| Crystal | System | Method | Remark | Electronic reaction energy [eV] | Reaction free energy with each gas at 1 bar (200 °C) [eV] | Reaction free energy with each gas at 1 bar (300 °C) [eV] | Reaction free energy with each gas at 1 bar (400 °C) [eV] |
|---|---|---|---|---|---|---|---|
| reaction RhCp(CO)2(g) + 23/6 O3(g) → Rh(s) + 2/3 CpH(g) + 5/3 CO2(g) + 2 CO(g) + 23/6 O2(g) + 1/2 H2O(g) | - | RPBE//rev-vdW-DF2 | this method missed its lab check, putting depositions too far uphill | -12.18 | -14.81 | -15.35 | -15.88 |
| reaction Ni(iPr-dad)2(g) + SiH4(g) → NiSi(s) + 10/3 CH3CHCH2(g) + 2 CH3CN(g) + 2 HCN(g) + 4 H2(g) | iPr-dad: 1,4-diisopropyl-1,4-diazabutadiene | rev-vdW-DF2 | this method missed its lab check, putting depositions too far uphill | 5.71 | -2.51 | -4.00 | -5.49 |
| the reaction 6 AlH3(N(CH3)3)(g) + 1/2 [ScCl3]2(g) → Al3Sc(s) + 3 AlCl(g) + 6 N(CH3)3(g) + 9 H2(g) | - | optB88-vdW//rev-vdW-DF2 | this method missed its lab check, putting depositions too far uphill | 5.56 | -1.72 | -3.13 | -4.54 |
| formation of solid molybdenum from MoBr4(g) and 4/3 (CH3)3CNH2(g) with evolution of 4/3 CH3C(CH2)CH3(g), 2/3 N2(g) and 4 HBr(g) | - | r2SCAN+rVV10//rev-vdW-DF2 | this method missed its lab check, putting depositions too far uphill | 3.58 | 0.63 | 0.13 | -0.37 |